Computed values

Q: What does hybrid DFT (HSE06) give for the (001) facet of Ba$_8$Au$_2$P (#12) (14.8 Å film)?
A: The calculated band gap is 0.00 eV.

Q: What does DFT (r2SCAN) give for VCr2Mn (F-43m) (remark: doubtful)?
A: The calculated band gap is 0.00 eV.

Task: estimate the hybrid DFT (HSE06) result for the (10$\bar{1}$0) facet of Cs$_2$SrMnBr$_6$ (#164) (6.7 Å film).
Answer: net magnetization 0.50 Bohr magnetons per atom

Task: estimate the DFT (PBEsol) result for the (101) facet of MoCr$_4$ (#87) (10.6 Å film).
Answer: WF 4.20 eV

Q: What does LDA (VWN) give for a neutral $\mathrm{S_{i}}$ center in Y$_6$As$_5$S (#12) (36-atom cell)?
A: The average DOS within approximately ±0.4 eV of the Fermi level is 0.166 states/eV per atom.

Task: estimate the hybrid DFT (HSE06) result for the (10-10) surface of MgSc2Hf (R-3m) (4.6 Å film).
Answer: calculated band gap 0.00 eV

Q: What does DFT (r2SCAN) give for a $\mathrm{Ge_{Si}}$ center (3-fold site) in Ca$_2$RuSi$_2$ (#12) (1 in 12)?
A: The unit cell dimension a is 10.88 Å, the length of lattice vector b is 4.309 Å, the c is 10.32 Å, the ⟨d⟩ from the doped site to its 3 NNs is 2.470 Å and the change in average atomic volume is 0.456 %.

Q: What does DFT (r2SCAN) give for SrNi$_2$Zn$_3$ (#191)?
A: The average DOS within approximately ±0.4 eV of the Fermi level is 0.474 states/eV per atom, the VRH shear modulus G is 40.70 GPa, the modulus of elasticity (Hill average) is 106.0 GPa, the c$_{11}$ is 128.0 GPa, the c$_{12}$ is 48.90 GPa and the c$_{13}$ is 77.44 GPa.

Q: What does DFT (PBEsol) give for the (11$\bar{2}$0) facet of NiAgCu$_4$Al$_2$ (#160) (10.3 Å film)?
A: The γ$_{surf}$ is 1.53 J/m2.

Q: What does DFT (r2SCAN) give for a $\mathrm{Pt_{Au}}$ center in ZrAu (#123) (1 in 16)?
A: The unit cell dimension a is 3.094 Å, the c is 4.058 Å, the ⟨d⟩ from the doped site to its 12 NNs is 2.991 Å and the change in average atomic volume is -0.144 %.

Q: What does r²SCAN+SOC give for Ge$_7$Sb (#160)?
A: The average volume per atom is 20.6 Å³ per atom.

Task: estimate the hybrid DFT (HSE06) result for a neutral $\mathrm{V_{Y}}$ center in Y$_2$IrPt$_3$Al$_4$ (#115) (40-atom cell).
Answer: average DOS within approximately ±0.4 eV of the Fermi level 0.444 states/eV per atom

Task: estimate the rVV10 result for a neutral $\mathrm{V_{Se}}$ center (site 1 of 4) in In$_3$Ga$_5$Se$_4$S$_4$ (#1) (32-atom cell, from the pure elements).
Answer: E$_{form}$ 1.79 eV

Task: estimate the DFT (r2SCAN) result for a $\mathrm{Nb_{Cr}}$ center in V$_7$Cr (#139) (1 in 4).
Answer: substitution energy 0.20 eV

Task: estimate the PBEsol+SOC result for the (100) facet of CeAgAs$_2$ (#129) (6.1 Å film).
Answer: average DOS within approximately ±0.2 eV of the Fermi level 1.667 states/eV per atom, maximum spin magnetic moment on a single atom 0.591 Bohr magnetons and maximum absolute m$_{orb}$ over all atomic sites 0.541 Bohr magnetons

Task: estimate the DFT-LDA result for RaSb$_2$O$_6$ (#162).
Answer: calculated largest gap near E$_F$ 2.847 eV and calculated HOMO-LUMO gap 2.847 eV

Q: What does DFT (r2SCAN) give for the (100) facet of Cr$_2$CoC (#62) (7.7 Å film) (remark: doubtful)?
A: The WF is 4.75 eV.

Task: estimate the vdW-DF3-opt2 result for CuAgIn4As2Te4 (C222).
Answer: average volume per atom 31.1 Å³ per atom

Task: estimate the DFT (PBEsol) result for Ag$_2$ZnGeSe$_3$Te (#38).
Answer: average DOS within approximately ±0.4 eV of the Fermi level 0.284 states/eV per atom

Task: estimate the DFT (r2SCAN) result for a $\mathrm{Cu_{Ag}}$ center in SrAu$_2$Ag$_2$ (#139) (1 in 10).
Answer: unit cell dimension a 4.180 Å, c 12.81 Å, ⟨d⟩ from the doped site to its 8 NNs 2.791 Å and change in average atomic volume -1.218 %

Q: What does vdW-DF-cx give for La$_2$HfO$_5$ (#15)?
A: The calculated largest gap near E$_F$ is 3.364 eV and the calculated HOMO-LUMO gap is 3.364 eV.

Q: What does r²SCAN+SOC give for Hf$_3$Zr$_3$Al$_2$C$_2$ (#8) (remark: doubtful: it includes the strain energy of another functional's geometry)?
A: The formation energy from the elements is -0.71 eV atom⁻¹.

Q: What does BLYP give for Ti4Nb4Rh (I4/mmm)?
A: The average DOS within approximately ±0.4 eV of the Fermi level is 1.377 states/eV per atom.

Q: What does DFT (r2SCAN) give for a neutral $\mathrm{V_{Te}}$ center in a sheet of ZrTeS$_4$ (36-atom cell)?
A: The out-of-plane distance between the outermost atoms is 3.253 Å, the average outward displacement of the defect's nearest neighbors is 0.201 Å and the largest host-atom relaxation distance is 0.550 Å.

Q: What does PET-OMat-S (machine-learned potential) give for the (110) surface of Mo2RhNi (Pmmm) (4.4 Å film)?
A: The γ$_{surf}$ is 2.21 J/m2.

Q: What does HSEsol give for CmO (Fm-3m) (remark: not the ground state)?
A: The average volume per atom is 14.8 Å³ per atom.

Task: estimate the DFT (PBEsol) result for TiGeN2O (Cc).
Answer: frequency of the lowest Γ-point optical mode (negative values denote imaginary frequencies) 129.2 cm-1

Q: What does DFT (PBEsol) give for Hf$_3$Mn$_2$Ir (#123)?
A: The net magnetization is 0.09 Bohr magnetons per atom.

Q: What does DFT (r2SCAN) give for a neutral $\mathrm{H_{i}}$ center in Cd$_7$Se$_2$Te$_5$ (#160) (42-atom cell)?
A: The largest host-atom relaxation distance is 0.592 Å.

Task: estimate the hybrid DFT (HSE06) result for K$_2$Pt (#225).
Answer: formation energy from the elements -0.01 eV atom⁻¹

Task: estimate the r²SCAN+D4 result for the (11$\bar{2}$0) facet of BaSrTe$_2$ (#160) (11.7 Å film).
Answer: conduction band minimum below the vacuum level 2.10 eV

Task: estimate the SOGGA result for YRhZn$_2$Cd$_2$ (#44) (remark: doubtful: the cell is unstable against strain in DFT).
Answer: K$_0$ 111 GPa